Computed values

Ca2PtPd [No. 225]; GGA-PBEsol; volume: 20.4 Å³ per atom
Mg3Au3Ge [No. 166]; GGA-PBEsol; volume: 19.1 Å³ per atom
IrSiGe [Pmn21]; HSE; volume: 16.1 Å³ per atom
MgRuCuSi [No. 216]; r²SCAN; volume: 13.1 Å³ per atom
Cs4CuAu2Ag [No. 25]; r²SCAN; volume: 40.9 Å³ per atom
ordered Cd0.5Hg0.5Se0.25S0.5Te0.25 [No. 6]; Stillinger-Weber (force field); volume: 27.7 Å³ per atom
CSe2 (carbon diselenide) [No. 64], at 6 GPa; SCAN+rVV10; volume: 20.9 Å³ per atom
NaO3At [No. 161]; PBEsol0; volume: 14.7 Å³ per atom
AgZn2AlO4 [No. 121]; HSE; volume: 12.2 Å³ per atom
gamma′-trinickel aluminide [No. 221], +2.4% biaxial strain in the (110) plane; SevenNet-l3i5 (machine-learned potential); volume: 11.6 Å³ per atom
BaMgCu2P2 [No. 164]; GGA-PBEsol; volume: 18.2 Å³ per atom
Ce6Ga2ON [Fm-3m]; r²SCAN (remark: doubtful); volume: 23.4 Å³ per atom
Cu2ZnSiS2Se2 [No. 42], -3% biaxial strain in the (001) plane; r²SCAN; volume: 18.9 Å³ per atom
InB3N4 [No. 215], +1% biaxial strain in the (111) plane; SCAN; volume: 8.1 Å³ per atom
LiInTe2 [P-3m1]; revTPSS; volume: 26.7 Å³ per atom
Au3ZnAl2 [P4/mmm]; HISS; volume: 15.9 Å³ per atom